We ran r2SCAN+rVV10 on Be on Zn's site in MgZnSe2 (P-4m2) (an ordered alloy) and found that its QTAIM charge of the Be atom with the defect in the 0 charge state is 1.65 e.
When a Cl atom (in Cl2HOV; bonded to V; one of 2 alike) of the adsorbed product of the step O-VCl3* + H2O + H2O → O-VCl2(OH)* + HCl + H2O (earlier: VCl4 binds at O-H and loses Cl as HCl) on α-cristobalite SiO2(101) with 4.9 single silanols per nm² (coverage 0.61 per nm²) is calculated with r2SCAN ΔSCF on r2SCAN+rVV10 geometries (remark: its lab check passed, but had no case like this; the product may have lower forms), the BE(Cl 2p3/2) relative to E_vac of the surface prior to adsorption (single-line experimental calibration) is 204.48 eV.
We ran HSE06 hybrid DFT on germanium substituting for aluminum paired with silicon substituting for aluminum in α-Al2O3 (R-3c) (charge +1, spin 1/2, about C1 symmetry, nucleus: Ge with 5 O at 1.87 to 2.14 Å, part of the defect and with the most spin) (remark: this charge is never the stable one; the isotropic part lacks core polarization) and found that its ⁷³Ge hyperfine principal value A1 (ordered by increasing magnitude) is -1571 MHz, its ⁷³Ge hyperfine principal value A2 (ordered by magnitude) is -1571 MHz and its principal component of A(⁷³Ge) with the largest absolute value is -1580 MHz.
When Ru (Fm-3m) (in compression along [100], other stresses relaxed) is calculated with r2SCAN meta-GGA (remark: run without spin, though a magnetic state lies lower at the highest stress; past the first instability in r2SCAN), the Ru–Ru bond length (most elongated bond, 16% compressive strain) is 2.886 Å.
We ran ωB97M-V/C-PCM//B3LYP-D4 on the cleavage of the Al–N bond by HBr in water for the Al(OH)2(H2O)-NHAl(OH)2(H2O) cluster model of AlN (with 3 extra waters treated explicitly, 1 mol L⁻¹ preassembled etchant, metal first coordinates the incoming group) (remark: this method missed its lab check; includes the metal's uptake of water; the metal may hold too few waters; forms with a further bridge, which can be much lower, were left out) and found that its ΔG of the reactant complex vs. separated reactants (25 °C) is -65.7 kJ/mol, its Gibbs free energy change at 25 °C from the separated reactants to transition state 1 (Al-Br bond-forming step) is -28.1 kJ/mol, its ΔG(separated reactants → intermediate) at 25 °C, with the bond still intact and a new ligand other than water on the metal is -41.5 kJ/mol, its ΔG‡(TS2) with respect to the separated reactants for Al–N bond scission at 25 °C is 15.5 kJ/mol and its ΔG(separated reactants → product complex) at 25 °C is -73.8 kJ/mol.
We ran r2SCAN with HSE06 band edges on palladium substituting for titanium in rhombohedral ordered PbZr0.5Ti0.5O3 (R3m) (remark: less sure for a partly filled d or f shell; the host's gap is unsure) and found that its transition level ε(4-/2-) measured from the VBM is 2.50 eV and its transition level ε(4-/2-) measured down from the CBM is 1.37 eV.
We ran r2SCAN meta-GGA on an O atom (bonded to 2 In; to 3 In without the defect; 1.59 Å from the defect) at interstitial H (charge -1; as a hydroxyl; nearest metals In at 2.6 Å, In at 2.6 Å, In at 2.9 Å, In at 3.2 Å and In at 3.5 Å) in amorphous In-Ga oxide (In:Ga = 3:1) (remark: such values missed their lab check; a learned potential made the glass; metals trap two of the electrons, and in HSE06 such forms are almost never as stable as charge +1; the sign means little, as η is near 1) and found that its C_Q(¹⁷O) is 3.36 MHz and its asymmetry parameter of the nuclear quadrupole interaction is 0.92.
When one impact of a neutral 25 eV Ar atom on initially bare monoclinic HfO2(-111), after adding 10.7 HCl per nm² (incident along the normal, on a line that passes 1.65 Å from Cl 1.4 Å below the top and 0.67 Å from H 4.0 Å below the top, slab at 0 K) is calculated with RPBE on r2SCAN geometries (remark: not checked against measurements; a longer run might end differently; one trajectory, not a mean), the residual energy change ΔE (relaxed slab and departed species at rest minus unperturbed slab and free projectile) is 1.73 eV.
We ran G0W0@ωB97X-D3(BJ)//ωB97X-D3(BJ) on gaseous YH(OiPr)2 (name: hydridodiisopropoxoyttrium) (remark: not checked against measurements) and found that its vertical ionization energy from occupied level 1 (counted from the HOMO, degenerate levels as one) is 8.8 eV, its vertical ionization energy from occupied level 2 (counted from the HOMO, degenerate levels as one) is 10.0 eV, its vertical ionization energy from occupied level 3 (counted from the HOMO, degenerate levels as one) is 10.2 eV, its vertical ionization energy from occupied level 4 (counted from the HOMO, degenerate levels as one) is 12.8 eV, its vertical ionization energy from occupied level 5 (counted from the HOMO, degenerate levels as one) is 13.3 eV and its vertical ionization energy from occupied level 6 (counted from the HOMO, degenerate levels as one) is 13.8 eV.
When Hf on Si's site next to Mg on Si's site in beta-Si3N4 (P63/m) (net spin 1 μB at charge +1 and 0 μB at charge 0, in a metastable form at charge 0) is calculated with r2SCAN meta-GGA (remark: one charge would lose its carrier to a band; depends on the cell's size; such values missed their lab check), the Franck–Condon shift dFC in charge state +1, from the geometry of charge state 0 is 0.25 eV, the Huang–Rhys factor on the q = +1 potential energy surface, starting from the q = 0 structure is 2.6, the accepting-mode phonon energy ħΩ for charge state +1, along the +1/0 configuration coordinate is 46 meV, the Franck–Condon shift dFC in charge state 0, from the geometry of charge state +1 is 0.28 eV, the Huang–Rhys factor on the q = 0 potential energy surface, starting from the q = +1 structure is 2.9 and the accepting-mode phonon energy ħΩ for charge state 0, along the +1/0 configuration coordinate is 61 meV.
When iPrOH adsorbed on Ge(100)-(2×1), with one OH and one H on each dimer, and every OH on the same side of the row (molecular adsorption, coverage 0.78 nm⁻²) is calculated with r2SCAN+rVV10, the E_def(surface) is 0.06 eV, the deformation energy of the adsorbate is 0.01 eV, the interaction energy of adsorbate and substrate frozen in their adsorbed geometries is -0.93 eV and the dispersion component of the adsorption energy from the nonlocal correlation functional is -0.23 eV.
We ran r2SCAN ΔSCF on a random atom in non-crystalline In–Ga–Zn oxide with [In]:[Ga]:[Zn] = 1:1:4 (without defects) (remark: not checked against measurements; a learned potential made the glass) and found that its O 1s BE shift vs. the defect-free film's O mean (highest of 48 sites) is 0.82 eV, its 1σ scatter in ΔEB(O 1s) over 48 sites is 0.33 eV, its O 1s XPS binding energy shift from the oxygen average of the defect-free film, mean of the 3 sites coordinated to 2 Ga and 1 Zn is 0.47 eV, its O 1s XPS binding energy shift from the oxygen average of the defect-free film, mean of the 11 sites coordinated to 1 Ga and 2 Zn is -0.09 eV and its O 1s XPS binding energy shift from the oxygen average of the defect-free film, mean of the 3 sites coordinated to 2 In and 2 Zn is -0.21 eV.
We ran rev-vdW-DF2 on an ordered monolayer of C6H6O (R-OH → RO* + ½ H2, R = phenyl) on clean NiAl(110) (packing density 3.46 molecules/nm², 2 per supercell) (remark: not checked against measurements) and found that its energy change per molecule on reaction of the gas with the uncoated surface (negative if energy is released) is -1.11 eV, its monolayer formation energy per unit area from the uncoated surface and the gas (negative if favourable) is -3.8 eV/nm² and its bare-substrate work function is 4.89 eV.
We ran HSE06 hybrid DFT on an O vacancy with added Cl near the interface of orthorhombic Hf0.5Zr0.5O2(100) on amorphous Al2O3 (0.7 Å into the amorphous Al2O3 from interface 1) (remark: one site in one model; shallow levels aren't counted) and found that its stable charge across the gap of orthorhombic Hf0.5Zr0.5O2 is 1 e.
We ran harmonic transition-state theory on optB88-vdW//rev-vdW-DF2 on the reaction CH2CCHNCH* → CH2CCHN* + CH* on Al/Cu-terminated θ-CuAl2(101) (remark: the same calculation in rev-vdW-DF2 missed its lab check on barriers; the surface itself rearranges) and found that its base-10 logarithm of the forward reaction rate constant in s⁻¹ at 200 °C is 1.8, its base-10 logarithm of the forward reaction rate constant in s⁻¹ at 300 °C is 3.8, its base-10 logarithm of the forward reaction rate constant in s⁻¹ at 400 °C is 5.3 and its log10 of the reverse rate constant in s⁻¹ at 300 °C, per site at unit coverages is -0.2.
When Ge–Ge bond oxidation in GeH2(GeH3)-GeH3 (a germanium cluster model) by H2O2 in aqueous solution (3 additional explicit water molecules, 1 M etchant, single-step oxidation) is calculated with DLPNO-CCSD(T)/CBS//B3LYP-D4 plus ωB97M-V/SMD solvation (remark: this method missed its lab check; another saddle is lower in this method; ωB97M-V's barriers for Ge and SiGe are far above those from measured etch rates), the ΔG‡ at 25 °C (maximum rise in G from the reactants or any prior minimum) is 188.0 kJ/mol and the log10(k_Eyring/s⁻¹) per bond at 25 °C with 1 mol/L etchant is -20.1.
When a Ga atom (bonded to 4 O; 3.43 Å from the defect) at an O vacancy holding two H (charge +2; as one H on metal and a hydroxyl; the missing O was bonded to 1 In, 2 Ga and 1 Zn; nearest metals Ga at 1.8 Å, Ga at 2.3 Å, In at 2.4 Å, Zn at 2.8 Å and Ga at 3.4 Å) in non-crystalline In–Ga–Zn oxide with [In]:[Ga]:[Zn] = 2:3:1 is calculated with r2SCAN meta-GGA (remark: not checked against measurements; a learned potential made the glass; without the cell's charged background, about 0.2 eV higher per unit of positive charge; with the core hole its sign may differ), the initial-state ΔBE(Ga 1s) vs. the Ga mean in the defect-free film is 0.76 eV and the Ga 1s binding energy shift in the initial-state approximation, relative to the same atom without the defect is 0.21 eV.
When a single Cu adatom on Bi-substituted Ta(110) (Bi in 1/4 of the top layer) is calculated with RPBE (remark: not checked against measurements; the adatom is metastable, as it's lower once it enters or rearranges the surface; probably depends on the cell's size; the added element's arrangement is assumed), the minimum activation energy for surface diffusion by hopping is 0.706 eV.
We ran LAK on r2SCAN geometries on an In atom (bonded to 6 O; 2.68 Å from the defect) at interstitial H (charge +1; as a hydroxyl; nearest metals In at 2.7 Å, In at 2.8 Å, Zn at 2.8 Å, Zn at 2.8 Å and Ga at 3.1 Å) in amorphous In-Ga-Zn oxide (In:Ga:Zn = 2:1:3) (remark: such values missed their lab check, which had only other elements; a learned potential made the glass; includes a lasting rearrangement of the glass) and found that its indium-115 quadrupolar coupling C_Q is 74 MHz.
We ran ωB97M-V/SMD//B3LYP-D4 with 12 explicit outer waters on [Mn(C4H5O6)(H2O)4]⁺(aq) (octahedral, sextet, ligand bound by 1 alcohol OH and 1 carboxyl O, protonated at alcohol O, carboxyl O and coordinated alcohol O; ligand, in any protonation state: L-tartrate) and found that its total charge on the outer waters from IAO population analysis is 0.53 e.
When zinc substituting for gallium paired with an arsenic monovacancy in zinc blende GaAs (total spin moment of 1 μB in the +1 charge state and 0 μB in the 0 charge state, with a metastable structure in the 0 charge state) is calculated with HSE06 hybrid DFT (remark: one charge is never the lowest (negative U); one vibration describes it poorly; from an extrapolated curve; such barriers missed their lab check, and real ones can be far lower), the nonradiative hole capture barrier in the Marcus approximation, charge state 0 before capture is 0.14 eV.
We ran rev-vdW-DF2 on an ordered monolayer of the thiol C11H24OS (R-SH → RS* + ½ H2, R = 11-hydroxyundecyl) on unmodified aluminum (111) (packing density 4.15 molecules/nm², 2 per supercell) (remark: this kind of calculation missed its lab check; such changes were mostly too negative; a thicker slab binds a little more weakly) and found that its work function change upon coating is -0.99 eV.
When Ge on Al's site next to Hf on Al's site in wurtzite AlN (P63mc) (charge +1, spin 1/2, about C1 symmetry, nucleus: Ge with 4 N at 1.91 to 1.94 Å, part of the defect and with the most spin) is calculated with PBEsol on HSE06 geometries (remark: this charge is never the stable one; the isotropic part lacks core polarization), the ⁷³Ge Fermi contact hyperfine interaction is -154 MHz and the uniaxial part (A∥ − A_iso)/2 of the Ge-73 hyperfine tensor is -7.58 MHz.
When an ordered monolayer of the phosphonic acid C18H39O3P (R-PO(OH)2 → RPO3H* + ½ H2, R = octadecyl) on unmodified copper (110) (packing density 3.19 molecules/nm², 2 per supercell) is calculated with optB88-vdW on rev-vdW-DF2 geometries (remark: not checked against measurements; noisy by about 0.05 eV), the bare-substrate work function is 4.75 eV.
We ran r2SCAN-D4//ωB97X-D3(BJ) on the gas-phase ion-pair formation e⁻ + YCl3·C4H8O → YCl3⁻ + C4H8O⁺ + e⁻ (thf: tetrahydrofuran) (remark: not checked against measurements) and found that its thermochemical threshold at 0 K is 8.89 eV.
We ran HSE06 hybrid DFT on an O vacancy with added F near the Si4O5N2/Si(001) interface (4.7 Å from interface 1 on the amorphous Si4O5N2 side) (remark: one site in one model; the defect moves or rebonds away from this site; its rebonding leaves an atom further out short of a bond; not checked against measurements) and found that its F binding energy (positive if bound) relative to interstitial F 4.7 Å into amorphous Si4O5N2, Fermi level at the VBM of Si is 2.99 eV.
We ran HSE06 hybrid DFT on Be on Ga's site next to F on O's site in beta-Ga2O3 (C2/m) (in its lowest form at each charge) (remark: not checked against measurements) and found that its transition level ε(0/+) measured from the VBM is 0.48 eV, its d(ET − EV)/dp, +1/0 level is -8 meV/GPa and its d[EC − ε(+1/0)]/dP is 54 meV/GPa.
When a hydroxyl's O at interstitial H (charge +1) in amorphous InGaO_x (In/Ga = 1/5) is calculated with HSE06 on r2SCAN geometries (remark: such values missed their lab check; a learned potential made the glass; some sites include a lasting rearrangement of the glass), the mean magnitude of the ¹⁷O quadrupolar coupling constant C_Q over the 9 sites coordinated by 1 In and 1 Ga is 5.88 MHz and the mean magnitude of the ¹⁷O quadrupolar coupling constant C_Q over the 4 sites coordinated by 1 In and 2 Ga is 4.54 MHz.
We ran rev-vdW-DF2 on a bilayer of GaSe-type GaInS2 (S-In-Ga-S from the bottom) on GaSe-type GaInS2 (S-Ga-In-S from the bottom) in AbbA BccB stacking (site order: bottom to top, uppercase = anion) (remark: not checked against measurements) and found that its spacing of the atomic planes bounding the van der Waals gap is 3.001 Å, its electrostatic potential difference (vacuum above minus vacuum below) is -3.8 mV, its interlayer shear mode of rigid layers is 14.8 cm-1, its rigid-layer LBM frequency is 28.0 cm-1 and its atom-averaged electrostatic potential of the upper layer minus that of the lower layer is -3.8 mV.
We ran r2SCAN+rVV10 on the band of the bend of OH bonded to Hf and two La (the highest in wavenumber of 4 such; one mode per cell) at the reacting site after the step O-HfCl3* + H2O → O-HfCl2(OH)* + HCl (earlier: HfCl4 binds at O-H and loses Cl as HCl) on hydroxylated hexagonal La2O3(0001), with 10.0 OH per nm² (1.2 nm² cell) (remark: not checked against measurements; one of several forms of this termination; the product may have lower forms) and found that its IR band intensity per simulation cell (electric field along the surface normal) is 78 km/mol.
We ran r2SCAN meta-GGA on cleavage fracture on (11-20) planes in hexagonal ZrB2 (P6/mmm) (AlB2 prototype, cleaved along a stepped path in a 5.49 Å by 7.10 Å cell) (remark: not checked against measurements) and found that its relaxed cleavage energy (sum over both faces, most stable structure found in r2SCAN) is 6.64 J/m2.
We ran r2SCAN meta-GGA on an In atom (bonded to 6 O; 3.62 Å from the defect) at interstitial H (charge -1; as H on metal; nearest metals In at 1.8 Å, In at 2.0 Å, In at 3.0 Å, In at 3.4 Å and Ga at 3.5 Å) in amorphous InGaO_x (In/Ga = 2/1) (remark: not checked against measurements; a learned potential made the glass; usually not the lowest form at this charge; includes a lasting rearrangement of the glass; without the cell's charged background, about 0.2 eV higher per unit of positive charge; with the core hole its sign may differ) and found that its initial-state ΔBE(In 1s) vs. the In mean in the defect-free film is -0.06 eV and its In 1s binding energy shift in the initial-state approximation, relative to the same atom without the defect is -0.17 eV.